First-principles data

1. K2AgGaF6 (Fm-3m): r2SCAN mean atomic volume 15 Å³/atom